Within r²SCAN+rVV10, Bi3Se2Te2 (C2/m) is found to have a ΔH_f of -0.27 eV/atom.
CaCo3V4O12 (Im-3) was studied in r²SCAN, where its ΔH_f equals -2.26 eV/atom.
BaNd2S4 (Pnma) was studied in r²SCAN+rVV10, where its ΔH_f equals -2.46 eV/atom.
BiTiNbO6 (Pna21) was studied in HSEsol, where its ΔH_f equals -2.56 eV/atom.
CScTa (P-3m1) was studied in r²SCAN, where its ΔH_f equals -0.63 eV/atom.
Within r²SCAN+rVV10, Al2InP3 (Imm2) is found to have a ΔH_f of -0.60 eV/atom.
Within r²SCAN, K5Sb2P2 (C2/m) is found to have a ΔH_f of -0.55 eV/atom.
Se4SnZr (P-3m1) was studied in optB86b-vdW, where its ΔH_f equals -0.85 eV/atom.